Calculated properties

At the HSE06 hybrid DFT level, YRhIn2 in Cmcm, #63 shows a Hill-averaged shear modulus G_H of 24.59 GPa, a VRH-averaged elastic modulus E of 67.89 GPa, a Poisson's ratio from the Hill-averaged bulk and shear moduli of 0.381, a v_L (polycrystal) of 3.971 km/s, an isotropic aggregate V_S of 1.743 km/s and a Debye temperature from elastic constants of 210.3 K.
According to HSEsol, MnCo2Pb in Fm-3m, #225 (remark: doubtful) has a Hill-averaged shear modulus G_H of 51.78 GPa, a VRH-averaged elastic modulus E of 125.7 GPa, a single-crystal elastic constant C11 of 112.1 GPa, a single-crystal elastic constant C12 of 53.57 GPa, a single-crystal elastic constant C44 of 75.86 GPa and a Poisson's ratio from the Hill-averaged bulk and shear moduli of 0.213.
According to PET-MAD-S 1.6 (machine-learned potential), K2CaZnF6 in Fm-3m has a Hill-averaged shear modulus G_H of 29.35 GPa, a VRH-averaged elastic modulus E of 76.62 GPa, a single-crystal elastic constant C11 of 129.1 GPa, a single-crystal elastic constant C12 of 33.85 GPa, a single-crystal elastic constant C44 of 21.01 GPa and a Poisson's ratio from the Hill-averaged bulk and shear moduli of 0.305.
At the vdW-DF level, Mg2SiTe2Se2 in Fmm2, #42 shows a Hill-averaged shear modulus G_H of 11.90 GPa, a VRH-averaged elastic modulus E of 30.55 GPa, a Γ-point frequency of the computational cell's topmost phonon branch of 374.7 cm^-1, a mixing enthalpy with respect to I-42m Mg2SiSe4 and I-42m Mg2SiTe4 of 7.962 meV/atom, a Poisson's ratio from the Hill-averaged bulk and shear moduli of 0.284 and a v_L (polycrystal) of 3.322 km/s.
According to MACE-MPA-0 (machine-learned potential), NiCr2SnO6 in R3, #146 has a Hill-averaged shear modulus G_H of 89.05 GPa, a VRH-averaged elastic modulus E of 231.6 GPa, a single-crystal elastic constant C11 of 323.3 GPa, a single-crystal elastic constant C12 of 149.7 GPa, a single-crystal elastic constant C13 of 135.3 GPa and a single-crystal elastic constant C33 of 263.2 GPa.
At the MACE-MPA-0+D3(BJ) (machine-learned potential) level, Ag2HgSnS2TeSe in Cm, #8 shows a Hill-averaged shear modulus G_H of 7.07 GPa, a VRH-averaged elastic modulus E of 19.94 GPa, a Γ-point frequency of the computational cell's topmost phonon branch of 292.7 cm^-1, a mixing enthalpy with respect to Fmm2 Ag2HgSnS2Se2 and Fmm2 Ag2HgSnS2Te2 of -1.072 meV/atom, a Poisson's ratio from the Hill-averaged bulk and shear moduli of 0.410 and a v_L (polycrystal) of 2.751 km/s.
At the PET-OMAD-S+D3(BJ) (machine-learned potential) level, ordered Hf0.5Zr0.5Se5 in Amm2, #38 shows a Hill-averaged shear modulus G_H of 18.70 GPa, a VRH-averaged elastic modulus E of 48.22 GPa, a Γ-point frequency of the computational cell's topmost phonon branch of 299.3 cm^-1, a mixing enthalpy with respect to Cmcm ZrSe5 and Cmcm HfSe5 of -0.084 meV/atom and a Poisson's ratio from the Hill-averaged bulk and shear moduli of 0.289.
According to DFT (PBEsol), ordered Ga0.5Al0.5P0.5Sb0.5 in Pmm2, #25 has a Hill-averaged shear modulus G_H of 37.25 GPa, a VRH-averaged elastic modulus E of 94.08 GPa, a Poisson's ratio from the Hill-averaged bulk and shear moduli of 0.263, a Vickers hardness (empirical model) of 5.624 GPa and a v_L (polycrystal) of 5.211 km/s.